Task: estimate the DFT-HSE06 result for HfNiCuIn intermetallic (P-3m1, #164).
Answer: density of electronic states g(E) within roughly 0.4 eV on either side of the Fermi level 0.394 states/eV per atom